Simulation summary

| Crystal | Symmetry | Case | Functional | Remark | Result |
|---|---|---|---|---|---|
| amorphous SiO2 with 4.1 OH per nm² | - | band of the symmetric Si-Cl stretch of Cl bonded to Si (mixed with the skeletal bend at Si bonded to C, two Cl and O; one mode per cell) at the reacting site before the step O-H* + O-Si(nPr)Cl2* → (O)2Si(nPr)Cl* + HCl (earlier: Si(nPr)Cl3 binds at O-H and loses Cl as HCl), 1.5 nm² cell | r2SCAN+rVV10 | one small patch, and a learned potential made the glass; less sure, as it couples to atoms that were held | contribution of the assigned motion to the band 61 % |
| [WO3(C2H4O2)(H2O)]2- in aqueous media | - | distorted octahedral, singlet, ligand bound by 2 alcohol O; ligand, in any protonation state: ethylene glycol | ωB97M-V/SMD//B3LYP-D4 with no outer waters | - | orbital energy of the HOMO -8.998 eV; energy of the lowest unoccupied molecular orbital (which may be diffuse) 1.100 eV; solvation energy from a continuum solvent model -959.9 kJ/mol; μ (center-of-mass origin) 11.04 D |
| aqueous conversion of [Fe(C7H4O3)(H2O)4]⁺ (octahedral, sextet, ligand bound by 1 carboxyl O and 1 phenolic O) to [Fe(C7H5O3)(OH)(H2O)3]⁺ (octahedral, sextet, ligand bound by 1 carboxyl O and 1 phenolic O, protonated at carboxyl O) | - | balanced by liquid water; ligand, in any protonation state: salicylate | r2SCAN-D4/SMD//B3LYP-D4 with no outer waters | not checked against measurements | standard Gibbs energy change at 25 °C 21.6 kJ/mol |
| beta-gallium oxide | C2/m | lithium–vacancy complex (LiGa–VO), charge -1, spin 1/2, on the O site with 3 Ga at a mean 1.91 Å and the Ga site with 6 O at a mean 2.00 Å, about C1 symmetry, nucleus: O with 3 Ga at 1.84 to 1.95 Å, 3.53 Å from the atom with the most spin | HSE06 | this charge is never the stable one | ¹⁷O A-tensor eigenvalue of smallest magnitude -10.8 MHz; principal component of A(¹⁷O) with the second-largest magnitude -10.9 MHz; largest-magnitude principal value of the ¹⁷O hyperfine tensor -17.8 MHz; core-polarization contribution to the ¹⁷O isotropic hyperfine coupling constant 1.48 MHz |